First-principles data

PET-OMAD-S (machine-learned potential) gives Al3AsSb2 in P3m1 (-1% biaxial strain in the (10-10) plane) a strain energy of 1.858 meV/atom and a mean in-plane normal stress in the tension-positive convention of -1.106 GPa.
DFT (PBE) predicts that Mg2SrSb2 in P-3m1 has a ΔE_f of -0.76 eV atom⁻¹.
r2SCAN meta-GGA gives VMnNa2F7 in Imma a calculated band gap on the k-point mesh, which may exceed the true gap (0 if below 0.1 eV) of 0.58 eV.
PET-OMAD-S+D3(BJ) (machine-learned potential) predicts that SrGeMoO6 in P312 has a cell volume per atom of 13.0 Å^3/atom.
DFT-LDA predicts that PtPdNi2 in P4mm has a total magnetic moment per atom of 0.47 μB/atom.
DFT (PBEsol) gives Ti2ScYO7 in C2 (under uniaxial strain of -1% in the [100] direction) a calculated energy band gap of 3.72 eV.
DFT (PBEsol) gives ZnHgSSe in R3m (+2% biaxial strain parallel to (0001), zero out-of-plane strain) a ⟨d_NN⟩ of 2.460 Å, a minimum first-shell distance around Zn of 2.325 Å and a longest Zn bond length in the first coordination shell of 2.503 Å.
In experiments on FeNi3 (Cu3Au type, Pm-3m), the ordered moment is 2.99 μB (for Fe, ordered state). DFT (PBEsol) gives FeNi3 in Fm-3m a ⟨v_F⟩ of 2.549 10⁵ m/s, a largest local magnetic moment (spin contribution) of 2.774 Bohr magnetons and an energy difference ΔE with respect to the R-3m phase of 41.09 meV/atom.
PET-OMAD-S (machine-learned potential) gives rock-salt ZrP (5 GPa) (remark: without LO-TO splitting) a highest phonon wavenumber at q = 0 (without LO–TO splitting) of 353 1/cm.
r2SCAN meta-GGA predicts that TiZrPb2O6 in Imm2 ([001], [010] shear strain component = +1.5%) has a m_e* of 1.01 m_0.
MACE-MPA-0 (machine-learned potential) gives AlIn2As2Sb in P3m1 (-1.6% (0001) biaxial strain) a frequency of the lowest Γ-point optical mode (negative values denote imaginary frequencies) of 30.19 1/cm.
DFT (PBEsol) predicts that cubic ZnTe (+1.6% (001) biaxial strain) has a frequency of the lowest Γ-point optical mode (negative values denote imaginary frequencies) of 176.0 1/cm.